First-principles data

formula; space group; case; method; remark; result
W2GaC; Cm; -; HSEsol; -; density of states within about 0.4 eV of the Fermi energy 0.422 states/eV per atom
F3OW; Cmcm, No. 63; (100)-plane biaxial strain: +0.8%; LDA; -; density of states within about 0.2 eV of the Fermi energy 0.852 states/eV per atom
Co4SiGe; Imma; on the lattice of Pd4SiGe; GGA-PBEsol; -; "⟨d_NN⟩ 2.492 angstrom; mean distance between the Co site and its first-shell neighbors 2.589 angstrom"
InBiS4; P2/c; -; AK13; -; harmonic average of the effective mass of holes over crystal directions 0.365 m₀
KNaTe; F-43m, No. 216; -; GGA-PBEsol; -; CBM effective mass 0.25 m₀
AlIn3P3Sb; R3m, No. 160; -; r²SCAN; -; lowest optical phonon frequency at Γ (imaginary shown as negative) 35.17 cm^-1
MoPdZn2; P4/mmm; on the lattice of NbPdZn2; GGA-PBEsol; doubtful: it relaxed to a cell whose proportions differ from the given one's by over 8%; resistivity ρ at 300 K 22 μΩ cm
Ag2FeS4V; Amm2, No. 38; in the Ag2FeSnS4 lattice; TM; -; largest atomic spin magnetic moment 3.373 Bohr magnetons